Computed values

| compound | symmetry | system | functional | result |
|---|---|---|---|---|
| NbSn | Cmcm | (010) surface, 10.2 Å film | hybrid DFT (HSE06) | electron work function 4.59 eV |
| Nb3GaC | No. 63 | - | DFT-PBEsol | cell volume per atom 14.6 Å³/atom |
| PbVAsO6 | P312 | neutral Li interstitial, 27-atom cell | optB88-vdW+SOC | calculated largest gap near E_F 0.407 eV; calculated energy gap between occupied and unoccupied states 0.000 eV |
| MnPd4Cu4 | No. 139 | - | DFT-PBEsol | lowest optical phonon frequency at Γ (imaginary shown as negative) 117.7 cm⁻¹ |
| ScV2B6 | No. 191 | zirconium substitutional on vanadium, sublattice concentration 1/12 | r2SCAN+rVV10 | electronic density of states near the Fermi level (within about 0.4 eV) 0.294 states/eV per atom |
| (0 1 0) Sr2PdO4 surface | No. 55 | 4.9 Å thick layer | hybrid DFT (HSE06) | mean nearest-neighbour distance 2.098 Å; height difference between the highest and lowest nuclei in the film 3.593 Å; min. internuclear distance 2.017 Å |
| Pt7Pd2 | No. 162 | - | PET-OMat-S (machine-learned potential) | cell volume per atom 15.5 Å³/atom |
| (1 1 0) AgCuAu2Sn2 surface | No. 67 | 10.6 Å thick layer | DFT (r2SCAN) | electronic density of states near the Fermi level (within about 0.2 eV) 0.343 states/eV per atom |